Calculated properties

[r2SCAN] KPO3 (potassium metaphosphate) (Pnma): principal component of the electric field gradient at the potassium site = 2.21 ×10²¹ V/m², asymmetry parameter of the electric field gradient at K = 0.88, absolute value of eQV_zz/h at the potassium nucleus = 3.23 MHz, frequency of the uppermost K NQR line = 1.81 MHz, principal component of the electric field gradient at the phosphorus site = -8.44 ×10²¹ V/m², asymmetry parameter of the electric field gradient at P = 0.58
[r²SCAN+U] KPuSn2Cl8 (P-1): principal component of the electric field gradient at the potassium site = -1.25 ×10²¹ V/m², asymmetry parameter of the electric field gradient at K = 0.60, absolute value of eQV_zz/h at the potassium nucleus = 1.82 MHz, frequency of the uppermost K NQR line = 0.963 MHz, principal component of the electric field gradient at the tin site = -14.5 ×10²¹ V/m², asymmetry parameter of the electric field gradient at Sn = 0.14
[r2SCAN] Ba2Cu2Al3 (C2/m): principal component of the electric field gradient at the barium site = -22.7 ×10²¹ V/m², asymmetry parameter of the electric field gradient at Ba = 0.77, absolute value of eQV_zz/h at the barium nucleus = 129 MHz, frequency of the uppermost Ba NQR line = 70.8 MHz, principal component of the electric field gradient at the copper site = 2.32 ×10²¹ V/m², asymmetry parameter of the electric field gradient at Cu = 0.19
[r²SCAN+rVV10] CsPbHgCl5 (C2/c): principal component of the electric field gradient at the cesium site = 6.13 ×10²¹ V/m², asymmetry parameter of the electric field gradient at Cs = 0.01, absolute value of eQV_zz/h at the cesium nucleus = 0.508 MHz, frequency of the uppermost Cs NQR line = 0.109 MHz, principal component of the electric field gradient at the lead site = -20.2 ×10²¹ V/m², asymmetry parameter of the electric field gradient at Pb = 0.16
[r²SCAN+rVV10] K3NpPu3Te8 (R-3m): principal component of the electric field gradient at the potassium site = -0.79 ×10²¹ V/m², asymmetry parameter of the electric field gradient at K = 0.16, absolute value of eQV_zz/h at the potassium nucleus = 1.15 MHz, frequency of the uppermost K NQR line = 0.579 MHz
[r2SCAN] SmB2C2 (P4/mbm): principal component of the electric field gradient at the boron site = 1.55 ×10²¹ V/m², asymmetry parameter of the electric field gradient at B = 0.24, absolute value of eQV_zz/h at the boron nucleus = 1.52 MHz, frequency of the uppermost B NQR line = 0.768 MHz, principal component of the electric field gradient at the carbon site = 2.00 ×10²¹ V/m², asymmetry parameter of the electric field gradient at C = 0.17
[r2SCAN] Ca2RhIn3 (P63/mmc): principal component of the electric field gradient at the calcium site = 1.46 ×10²¹ V/m², asymmetry parameter of the electric field gradient at Ca = 0.00, absolute value of eQV_zz/h at the calcium nucleus = 1.44 MHz, frequency of the uppermost Ca NQR line = 0.308 MHz, principal component of the electric field gradient at the rhodium site = -0.11 ×10²¹ V/m², asymmetry parameter of the electric field gradient at Rh = 0.00
[r2SCAN] Hf6CrSi2 (P-62m): principal component of the electric field gradient at the chromium site = 4.90 ×10²¹ V/m², asymmetry parameter of the electric field gradient at Cr = 0.03, absolute value of eQV_zz/h at the chromium nucleus = 17.8 MHz, frequency of the uppermost Cr NQR line = 8.88 MHz, principal component of the electric field gradient at the silicon site = 1.43 ×10²¹ V/m², asymmetry parameter of the electric field gradient at Si = 0.06
[r2SCAN] HfMnB4 (P6/mmm): principal component of the electric field gradient at the hafnium site = 11.9 ×10²¹ V/m², asymmetry parameter of the electric field gradient at Hf = 0.00, absolute value of eQV_zz/h at the hafnium nucleus = 969 MHz, frequency of the uppermost Hf NQR line = 208 MHz, principal component of the electric field gradient at the manganese site = 1.82 ×10²¹ V/m², asymmetry parameter of the electric field gradient at Mn = 0.00
[r²SCAN+rVV10] Co2TaTe6 (C2/m): principal component of the electric field gradient at the cobalt site = 1.90 ×10²¹ V/m², asymmetry parameter of the electric field gradient at Co = 0.33, absolute value of eQV_zz/h at the cobalt nucleus = 19.3 MHz, frequency of the uppermost Co NQR line = 4.09 MHz, principal component of the electric field gradient at the tantalum site = -21.0 ×10²¹ V/m², asymmetry parameter of the electric field gradient at Ta = 0.01
[r²SCAN+rVV10] Rb2AgInAs2 (Ibam): principal component of the electric field gradient at the rubidium site = -1.20 ×10²¹ V/m², asymmetry parameter of the electric field gradient at Rb = 0.62, absolute value of eQV_zz/h at the rubidium nucleus = 3.88 MHz, frequency of the uppermost Rb NQR line = 2.06 MHz, principal component of the electric field gradient at the silver site = 2.74 ×10²¹ V/m², asymmetry parameter of the electric field gradient at Ag = 0.53
[r²SCAN+rVV10] rhombohedral yttrium oxychloride: principal component of the electric field gradient at the chlorine site = 0.71 ×10²¹ V/m², asymmetry parameter of the electric field gradient at Cl = 0.00, absolute value of eQV_zz/h at the chlorine nucleus = 1.40 MHz, frequency of the uppermost Cl NQR line = 0.700 MHz
[r2SCAN] La2MgZn4In3 (P-4m2): principal component of the electric field gradient at the lanthanum site = 6.30 ×10²¹ V/m², asymmetry parameter of the electric field gradient at La = 0.61, absolute value of eQV_zz/h at the lanthanum nucleus = 31.4 MHz, frequency of the uppermost La NQR line = 6.47 MHz, principal component of the electric field gradient at the magnesium site = -0.93 ×10²¹ V/m², asymmetry parameter of the electric field gradient at Mg = 0.00
[r2SCAN] Y2Ni4GeP3 (P4mm): principal component of the electric field gradient at the germanium site = 9.00 ×10²¹ V/m², asymmetry parameter of the electric field gradient at Ge = 0.00, absolute value of eQV_zz/h at the germanium nucleus = 42.7 MHz, frequency of the uppermost Ge NQR line = 7.11 MHz
[r2SCAN] Y2RhAu (Amm2): principal component of the electric field gradient at the rhodium site = -5.32 ×10²¹ V/m², asymmetry parameter of the electric field gradient at Rh = 0.23
[r²SCAN+U] Mn2VO6 (P4_2/mnm): principal component of the electric field gradient at the manganese site = 1.90 ×10²¹ V/m², asymmetry parameter of the electric field gradient at Mn = 0.13, absolute value of eQV_zz/h at the manganese nucleus = 15.2 MHz, frequency of the uppermost Mn NQR line = 4.53 MHz, principal component of the electric field gradient at the vanadium site = 8.67 ×10²¹ V/m², asymmetry parameter of the electric field gradient at V = 0.49